Computed values

4H-carborundum, substitutional S on the C site, 4H polytype, hexagonal (h) C site, charge +2, no free-carrier scattering, 1e20 defects/cm³, averaged over directions
functional: r2SCAN + T-matrix and Boltzmann transport
remark: this method missed its lab check on dopants that give free carriers
lattice thermal conductivity κ_L at room temperature in the mass-only approximation for defect scattering: 342 W/(m·K)